{"compound": "gray As", "space_group": "R-3m", "method": "PBE", "D_calc [g/cm3]": 5.510, "average nearest-neighbour interatomic distance [angstrom]": 2.555, "unit-cell edge length a [angstrom]": 3.817, "c lattice constant [angstrom]": 10.74, "mean distance d_avg of the 3 nearest atoms from the As site [angstrom]": 2.555, "experiment": "density = 5.72 g/cm³ (grey metallic (rhombohedral)), a = 3.76, c = 10.555 Å (arsenic structure, 299 K, X-ray diffraction)"}
{"compound": "Ba1 Br4 Sn1", "space_group": "#129", "method": "rVV10", "D_calc [g/cm3]": 4.809, "average nearest-neighbour interatomic distance [angstrom]": 3.022, "unit-cell edge length a [angstrom]": 5.704, "c lattice constant [angstrom]": 12.22, "mean distance d_avg of the 13 nearest atoms from the Ba site [angstrom]": 3.750}
{"compound": "Nb1 O4 Ru1", "space_group": "#65", "method": "PBE", "D_calc [g/cm3]": 6.233, "average nearest-neighbour interatomic distance [angstrom]": 2.014, "unit-cell edge length a [angstrom]": 6.698, "lattice parameter b [angstrom]": 6.736, "c lattice constant [angstrom]": 3.047, "mean distance d_avg of the 6 nearest atoms from the Ru site [angstrom]": 2.036}
{"compound": "Ni1 Pt1 Si3", "space_group": "#156", "method": "PBEsol", "D_calc [g/cm3]": 7.886, "average nearest-neighbour interatomic distance [angstrom]": 2.337, "unit-cell edge length a [angstrom]": 3.838, "c lattice constant [angstrom]": 5.579, "mean first-shell distance at the Si site [angstrom]": 2.670}